First-principles data

DFT-PBEsol predicts that WV2ZrN2 [Pmma] has a density of states N(E) averaged over approximately EF ± 0.4 eV of 0.510 states/eV per atom and an energy relative to the P4mm ordering of -45.48 meV per atom. vdW-DF-cx gives C6H12CuN2O8 [P-1] (remark: doubtful: it includes the strain energy of another functional's geometry) a formation energy from the elements of -0.58 eV per atom. r2SCAN+D3(BJ) gives AsOFCl2 [P21/c] (at 2 GPa) a volume of 19.6 A^3/atom. MACE-MPA-0 (machine-learned potential) gives LaC2 [Fm-3m] a formation energy from the elements of 1.72 eV per atom. In the lab, LaC2 (I4/mmm) shows a formation enthalpy of -17 kcal/mol (298 K). PET-OMat-S (machine-learned potential) predicts that In2AgSb [P4/mmm] (remark: doubtful: it relaxed to a cell whose proportions differ from the given one's by over 8%) has a formation energy from the elements of 0.06 eV per atom. rev-vdW-DF2 gives W2VS4Te2 [P3m1] a ρ of 7.218 g/cc, an average nearest-neighbour interatomic distance of 2.511 Å, a lattice parameter a of 3.250 Å, a length of lattice vector c of 20.18 Å and a ⟨d⟩ from the V site to its 6 NNs of 2.666 Å. DFT-PBEsol gives Sn3Pd2 [P63/mmc] a density of states N(E) averaged over approximately EF ± 0.2 eV of 0.331 states/eV per atom. DFT (LDA) gives C16H30Si2 [P-1] a hole eff. mass (directional harmonic avg.) of 3.282 m_0. vdW-DF-C09 gives Mo2CaBaO8 [I-4] (remark: doubtful: it includes the strain energy of another functional's geometry) a formation energy from the elements of -2.77 eV per atom. HSE06+D3 gives C8H6N2S6 [P21/c] (at 0.5 GPa) a maximum first-shell C–neighbour separation r_max of 1.451 Å and a volume change of -4.724 %. hybrid DFT (HSE06) predicts that V6Cr5Ga [Immm] (remark: doubtful: it includes the strain energy of another functional's geometry) has a formation energy from the elements of 0.26 eV per atom. HSE03 gives Hf3S5Te [P31m] a CBM effective mass of 0.57 m_0.